First-principles data

At the r2SCAN-D4//ωB97X-D3(BJ) level, the gas-phase dissociation GaH3(OMe2) → GaH3 + Me2O (remark: not checked against measurements) shows a bond dissociation energy at 0 K of 0.68 eV. At the r2SCAN ΔSCF on r2SCAN+rVV10 geometries level, an S atom (bonded to C) of intact adsorbed COS on pristine iridium (111) substrate (surface concentration Γ = 0.98 nm⁻²) (remark: not checked against measurements; at best metastable, as a reacted form is lower) shows a core-level S 2p3/2 binding-energy shift (relative to S bonded to C in gaseous COS, after adding the adsorbate-free surface's work function) of -3.24 eV, an initial-state part of the S 2p3/2 shift (relative to S bonded to C in gaseous COS, after adding the adsorbate-free surface's work function) of 0.86 eV and a final-state (screening) part of the S 2p3/2 shift (relative to S bonded to C in gaseous COS, after adding the adsorbate-free surface's work function) of -4.10 eV.